[r2SCAN meta-GGA] Ce-substituted cubic SrTiO3 (Pm-3m) ([Ce] = 2.1×10²¹ cm⁻³, 12.5% of Ti sites), non-SOC calculation, ordered array of neutral impurities, host at its undoped r2SCAN lattice constants (remark: not checked against measurements; forms that distort the whole host were lower): mean energy of the Ce f level in the conduction band (above the valence band edge) = 3.86 eV, bottom of the Ce f level in the conduction band (above the valence band edge) = 3.26 eV, top of the Ce f level in the conduction band (above the valence band edge) = 4.82 eV, filling of the Ce f level in the conduction band = 0.0 %, share on Ce of the Ce f level in the conduction band = 62 %